Calculated properties

With B2GP-PLYP-D3(BJ)//ωB97X-D3(BJ), we obtain for the gas-phase dissociation IrCp(py) → IrCp + pyridine (py: pyridine) (remark: not checked against measurements) a BDE at 0 K of 3.90 eV.

With ωB97M-V//ωB97X-D3(BJ), we obtain for the gas-phase dissociation Rh(MeCp)(C2H4)2 → Rh(MeCp)(C2H4) + C2H4 (remark: not checked against measurements) a BDE at 0 K of 1.56 eV.

With r²SCAN-D4//ωB97X-D3(BJ), we obtain for the gas-phase dissociation SF5Cl → SF5 + Cl (remark: not checked against measurements) a BDE at 0 K of 2.33 eV.

Calculations on the gas-phase dissociation CH2=NH → CH2 + NH (parent molecule: methanimine) with r²SCAN-D4//ωB97X-D3(BJ) (remark: not checked against measurements) yield a BDE at 0 K of 6.31 eV.

Calculations on the unimolecular gas-phase decomposition of SiH(SiH3)2 to SiH3SiH + SiH3 with r²SCAN-D4//ωB97X-D3(BJ) (remark: not checked against measurements) yield a BDE at 0 K of 2.76 eV.

Calculations on the gas-phase dissociation Ru(MeCp)H → RuH + MeCp with ωB97M-V//ωB97X-D3(BJ) (remark: not checked against measurements) yield a BDE at 0 K of 3.72 eV.

Calculations on the gas-phase dissociation Ni(NMe2)2 → Ni(NMe2) + NMe2 with r²SCAN-D4//ωB97X-D3(BJ) (remark: not checked against measurements; a ground state's spin is unsure) yield a BDE at 0 K of 2.92 eV.

With B2GP-PLYP-D3(BJ)//ωB97X-D3(BJ), we obtain for the gas-phase dissociation As(SH) → As + SH (remark: not checked against measurements) a BDE at 0 K of 2.44 eV.

Calculations on the unimolecular gas-phase decomposition of SiF(OSiH3) to SiF + SiH3O with PBE0-D3(BJ)//ωB97X-D3(BJ) (remark: not checked against measurements) yield a BDE at 0 K of 5.46 eV.

With ωB97M-V//ωB97X-D3(BJ), we obtain for BH(AsH3) → B(AsH3) + H (gas phase) (remark: not checked against measurements; a ground state's spin is unsure; a species has a lower, rearranged form; the neutral has a lower form) a BDE at 0 K of 3.52 eV.

With ωB97M-V//ωB97X-D3(BJ), we obtain for the unimolecular gas-phase decomposition of TiCl4(OH2) to TiCl4 + H2O (remark: not checked against measurements) a BDE at 0 K of 0.32 eV.

With B2GP-PLYP-D3(BJ)//ωB97X-D3(BJ), we obtain for the gas-phase dissociation CuCp(PH3) → Cu(PH3) + Cp (remark: not checked against measurements) a BDE at 0 K of 3.82 eV.

With ωB97M-V//ωB97X-D3(BJ), we obtain for IrF3 → IrF2 + F (gas phase) (remark: not checked against measurements) a BDE at 0 K of 2.99 eV.

With r²SCAN-D4//ωB97X-D3(BJ), we obtain for the gas-phase dissociation Ga(OEt) → Ga + OEt (remark: not checked against measurements; a structure keeps a stray imaginary mode) a BDE at 0 K of 3.92 eV.

With CCSD(T)//ωB97X-D3(BJ), we obtain for the unimolecular gas-phase decomposition of P(NH2)2 to P(NH2) + NH2 (remark: not checked against measurements; a ground state's spin is unsure) a BDE at 0 K of 3.27 eV.

With r²SCAN-D4//ωB97X-D3(BJ), we obtain for Rh(O)H → RhH + O (gas phase) (remark: not checked against measurements) a BDE at 0 K of 4.16 eV.